compound & space group & case & method & remark & work function Φ [eV] & observed \\
\hline
hcp palladium & - & (0001)-oriented surface, 11.4 Å slab & GGA-PBEsol & - & 5.4 & Pd (Fm-3m): work function = 4.99 eV (Richardson value, thermionic emission) \\
Mg3Au & - & (0001) film, about 8 Å thick, with Mn for the outermost Mg & r²SCAN & - & 3.7 & - \\
W$_2$MoSi$_6$ & - & slab cut parallel to the (001) plane, ~10 Å slab cut parallel to {100} of the tetragonal parent structure, with Ta occupying the outermost W sites & GGA-PBE & - & 4.8 & - \\
CdO & Fm-3m & (001) surface, 20.9 Å film & LDA & doubtful & 5.2 & - \\
WMo & Cmmm & (100)-oriented surface, 7.9 Å slab & GGA-PBE & - & 4.0 & - \\
marcasite-type ruthenium diantimonide & - & (010)-oriented surface, 16.7 Å slab & LDA & - & 4.8 & - \\
WMo2Ge4Si2 & C2/m & (001) surface, 18.7 Å film & GGA-PBE & - & 4.4 & - \\
GaAl$_2$N$_2$As & I$\bar{4}$m2 & (100)-oriented surface, 10.1 Å slab & r²SCAN & - & 3.6 & - \\